| Crystal | System | Method | Remark | Franck–Condon level for +1 → 0 above the valence band top of 4H-SiC [eV] | Franck-Condon shift in the final state of the +1 → 0 charge transition [eV] | Franck–Condon level for 0 → +1 above the valence band top of 4H-SiC [eV] | Franck-Condon shift in the final state of the 0 → +1 charge transition [eV] | ΔQ (+1/0) [amu^½ Å] |
|---|---|---|---|---|---|---|---|---|
| near-interface V_C for SiO₂ on polar-face 4H-SiC (model 3) | 4H-SiC(0001)/SiO₂, Si face, interface 1, 6.4 Å inside the SiC, site coordination 4 Si | HSE06 | one site in one model; this method missed its lab check | 2.26 | 0.65 | 0.89 | 0.71 | 2.2 |